DFT results

Task: estimate the DFT (r2SCAN) result for HgLi2S2Se2Si [#42].
Answer: atomic volume 22.3 A^3/atom

Q: What does SevenNet-0 (machine-learned potential) give for Ir6TaW [#187] (-1% biaxial strain parallel to (0001))?
A: The atomic volume is 14.9 A^3/atom.